Computed values

CuPt-ordered InGaAs2 (space group R3m), (11-20) surface, 6.3 Å film by LDA → specific surface energy 0.7 J m⁻²
ZrTiN2 (space group R-3m), (11-20) surface, 6.2 Å film by PBE → electron work function 2.9 eV
In2AlSbAs2 (space group I-4m2), neutral Al-on-Sb antisite, under -3% of biaxial strain in the (001) plane (on the ordered crystal's own axes), 30-atom cell by PBE → average outward breathing displacement of the defect's nearest neighbours -0.133 angstrom, maximum host-atom displacement Δr_max 0.222 angstrom
TiBrCl3 (space group P1) by r²SCAN (remark: doubtful) → effective mass of electrons 5.05 m_0
CuP2 (space group P2_1/c), Ag_Cu defect, 1 in 8 by PBEsol → energy of substitution 0.5 eV
SnGeO4 (space group P-421m) by LAK → theoretical max. energy gap near E_F 2.034 eV, theoretical HOMO-LUMO gap 2.034 eV
In6AsSb5 (space group P-4m2), Si_In defect (site 3 of 3), 1 in 12 by PBE → lattice parameter along the a axis 4.636 angstrom, lattice constant c 19.50 angstrom, average bond length at the dopant site (4 nearest neighbors) 2.675 angstrom, relative change in mean atomic volume -1.085 %
ferruccite (NaBF4) (space group Cmcm), (001) surface, 6.9 Å film by PBEsol (remark: doubtful: it includes the strain energy of another functional's geometry) → specific surface energy 0.1 J m⁻²
NiCuAl3 (space group P-3m1), Au_Cu defect, 1 in 6 by r²SCAN → lattice parameter along the a axis 4.083 angstrom, lattice constant c 9.854 angstrom, average bond length at the dopant site (11 nearest neighbors) 2.665 angstrom, relative change in mean atomic volume 1.799 %
Pt2Si3 (space group P63/mmc), neutral Si-on-Pt antisite, 30-atom cell, Pt-rich by PET-OMAD-S (machine-learned potential) → energy of formation 2.8 eV
NiIn2 (space group I4/mcm), (101)-oriented surface, 10.5 Å film by r²SCAN → electron work function 4.3 eV
Na2Li4MnCl8 (space group I4/mmm) by PBE → Hill-averaged shear modulus G_H 12.47 GPa, VRH Young's modulus 31.92 GPa, Γ-point frequency of the computational cell's topmost phonon branch 313.1 cm^-1, maximum site-projected spin moment 4.366 μ_B, Na6MnCl8–Li6MnCl8 mixing energy (Fm-3m endmembers as reference) 25.38 meV per atom, isotropic Poisson ratio (VRH) 0.280
K5SnAs3 (space group P21/c), neutral Sn interstitial, 36-atom cell by LDA → theoretical max. energy gap near E_F 0.321 eV, theoretical HOMO-LUMO gap 0.321 eV
3R-MoSe2 (space group R3m), free-standing 2D crystal, 4 layers by rev-vdW-DF2 (remark: doubtful) → electron affinity 4.2 eV
Hf2TaNb2CN4 (space group Cm) by PBEsol (remark: doubtful: the cell and its end members may not have kept one structure) → Hf2Nb3CN4–Hf2Ta3CN4 mixing energy (Cm endmembers as reference) -9.501 meV per atom
FeCoTe2 (space group Imm2) by SevenNet-l3i5 (machine-learned potential) → cell volume per atom 17 Å3/atom
Zr2CN (space group R-3m), (10-10)-oriented surface, 4.7 Å film by r²SCAN (remark: doubtful: it includes the strain energy of another functional's geometry) → specific surface energy 3.3 J m⁻²
HfO2, (100) film, about 10 Å thick, with S for the outermost O by HSE06@PBE → theoretical VBM–CBM gap 3.1 eV
ZnO, (10-10)-oriented surface, 5.6 Å film by PBE+D3(BJ) → electron affinity 4.5 eV [experimental value: electron affinity 4.6 eV (single crystal, (10-10) face, sputtered and annealed, extrapolated to time zero after annealing, ARUPS)]
TaSi2 (space group I4/mmm), (101)-oriented surface, 9.1 Å film by PBEsol (remark: doubtful: it includes the strain energy of another functional's geometry) → specific surface energy 2.3 J m⁻²
Mo2GaC MAX phase (space group P6_3/mmc) by LDA → density of states within about 0.4 eV of the Fermi energy 0.583 states/eV per atom
LaOBiTe2 (space group P4/nmm), (110)-oriented surface, 6.4 Å film by r²SCAN+D4 (remark: doubtful: it includes the strain energy of another functional's geometry) → specific surface energy 0.6 J m⁻²
KCu4As2 (space group R-3m), Sn substituting for As, 1 in 8 by LDA → density of states within about 0.4 eV of the Fermi energy 0.270 states/eV per atom
Na4PdPtAs4 (space group C2/m) by PBE (remark: doubtful) → density of states within about 0.2 eV of the Fermi energy 0.160 states/eV per atom
zinc-blende AlN, (110)-oriented surface, 10.8 Å film by revPBE (remark: doubtful: it includes the strain energy of another functional's geometry) → specific surface energy 2.1 J m⁻²
ZrFePdSi2 (space group I-4m2), (100)-oriented surface, 3.9 Å film by PBE+rVV10L (remark: doubtful) → density of states within about 0.2 eV of the Fermi energy 0.767 states/eV per atom
alpha-cristobalite SiO2 (space group P41212), neutral Cu interstitial, 24-atom cell, O-rich by PBEsol → energy of formation 4.1 eV
rutile GeO2, (100)-oriented surface, 11.1 Å film by LDA → electron affinity 6.7 eV
SiGe3 (space group P3m1), (11-20)-oriented surface, 4.0 Å film, hydrogen-capped by r²SCAN (remark: doubtful: it includes the strain energy of another functional's geometry) → surface energy referenced to the bulk and molecular H2 0.280 J m⁻²
rhombohedral CrCl3, free-standing 2D crystal, 1 layer by LDA → maximum site-projected spin moment 2.736 μ_B
Bi2SeS2 (space group Pm) by PBE+D3(BJ) → hole conductivity effective mass (directional harmonic mean) 0.283 m_0
Sc2CSe (space group R-3m), (11-20)-oriented surface, 3.5 Å film by revPBE → VBM depth below vacuum 4.0 eV